{"compound": "Ba-Ga-Bi compound Ba₃Ga₂Bi₄", "space_group": "C2/c", "method": "r2SCAN+rVV10", "m* of holes at 19° from the normal to (001) [m0]": 0.088, "m_h at 19° to [100] [m0]": 0.44, "hole effective mass along b [m0]": 0.63}